First-principles data

Crystal  Case  Theory  Remark  Result
EtSH adsorbed on bare monoclinic ZrO2(001)  coverage 0.93 × 10¹⁴ cm⁻², molecular state  r²SCAN+rVV10  the surface is metastable, as it has a lower form; at best metastable, as a reacted form is lower in r2SCAN+rVV10  shortest bond from adsorbate S to surface Zr 2.77 Å; shortest hydrogen bond (S-H···O, from the adsorbate's H to the acceptor) 1.99 Å; largest change in S-H bond length on adsorption 0.022 Å
EtSH adsorbed on bare ZrN(100)  coverage 0.73 per nm², intact  rev-vdW-DF2  -  shortest bond from adsorbate S to surface Zr 2.81 Å